First-principles data

r²SCAN run on MoSSe, sheet (remark: doubtful) finished: electron affinity = 3.9 eV
r²SCAN run on potassium metatantalate in Pm-3m, No. 221, uniaxial [111] strain of -4.5% (remark: without LO-TO splitting) finished: highest zone-center phonon frequency = 573 cm-1; vs measured: unstrained KTaO3 (cubic perovskite, Pm-3m): highest zone-centre phonon 838 cm⁻¹ (295 K, infrared reflectance)